Calculated properties

With LDA, we obtain for Sn-substituted rutile TiO2 (1 Sn_Ti per 8-f.u. cell) (pseudomorphic (101) film on RuO2, P-1 phase, ideal rutile frame) (remark: not checked against measurements; functionals disagree on whether it's polar; for one orientation of the dopants; undoped rutile TiO2 comes out much too soft; includes local shifts around the defects) an ionic polarisation using formal charges of 0.0 μC/cm2. Calculations on a coherent rutile TiO2/ZrO2 multilayer with periodic (001) stacking (1 and 1 cation planes in turn, stress-free, space group Cmc21, the ideal rutile cell's axes a ≤ b) with PBEsol (remark: not checked against measurements; the cell is polar, so this may be a frozen ferroelectric's response; undoped rutile TiO2 comes out much too soft) yield an ionic polarisation using formal charges of 23.5 μC/cm2. With LDA, we obtain for SrTiO3 (perovskite) ((001)-oriented film under -3% biaxial strain, space group I4cm, pseudocubic setting with a ≤ b) (remark: not checked against measurements; the cell is polar, so this may be a frozen ferroelectric's response; omits the quantum motion that keeps real SrTiO3 non-polar) an ionic polarisation using formal charges of 17.0 μC/cm2. With PBEsol, we obtain for the 4-formula-unit SrTiO3 perovskite supercell with 1 Ce substituted for Ti (stress-free, space group P1, pseudocubic axes a ≤ b ≤ c) (remark: not checked against measurements; the cell is polar, so this may be a frozen ferroelectric's response; omits the quantum motion that keeps real SrTiO3 non-polar; includes local shifts around the defects) an ionic polarisation using formal charges of 25.0 μC/cm2. Calculations on perovskite SrTiO3 with 1 Hf for Ti in 4 formula units ((111) film at +2% biaxial strain, space group P1, pseudocubic axes a ≤ b ≤ c) with r²SCAN+rVV10 (remark: not checked against measurements; for one orientation of the dopants; the cell is polar, so this may be a frozen ferroelectric's response; omits the quantum motion that keeps real SrTiO3 non-polar; includes local shifts around the defects) yield an ionic polarisation using formal charges of 15.4 μC/cm2. With r²SCAN+rVV10, we obtain for an anatase TiO2 supercell of 8 formula units with 2 V substituting for Ti and 2 N for O (most stable configuration found, fully relaxed cell, P21 symmetry, ideal anatase axes with a ≤ b) (remark: not checked against measurements; the cell is polar, so this may be a frozen ferroelectric's response; includes local shifts around the defects) an ionic polarisation using formal charges of 11.0 μC/cm2. With PBEsol, we obtain for rutile TiO2 with 1 Gd for Ti and 1 F for O in 8 formula units (lowest arrangement found, stress-free, space group P1, the ideal rutile cell's axes a ≤ b) (remark: not checked against measurements; the cell is polar, so this may be a frozen ferroelectric's response; undoped rutile TiO2 comes out much too soft; includes local shifts around the defects) an ionic polarisation using formal charges of 5.8 μC/cm2. With LDA, we obtain for SrTiO3 (perovskite) ((111) film clamped to the lattice of SrNbO3, space group Cc, pseudocubic axes a ≤ b ≤ c) (remark: not checked against measurements; the cell is polar, so this may be a frozen ferroelectric's response; omits the quantum motion that keeps real SrTiO3 non-polar) an ionic polarisation using formal charges of 21.7 μC/cm2.